{"compound": "bare (100) face of TiN", "system": "surface Ti atom (bonded to 5 N, and to F of the adsorbate; 0.1 Å below the adsorbate-free surface's top heavy atom) beside reacted hexafluorobutadiene (split into C4F5 (on Ti) and F (on Ti)), at a coverage of 0.86/nm²", "method": "PBEsol ΔSCF on r2SCAN+rVV10 geometries", "remark": "its lab check passed, but had no case like this; its calibration, in a metal, may not carry over; other products may be lower", "titanium 2p3/2 electron binding energy below the Fermi level after calibration against a single experimental peak [eV]": 454.93}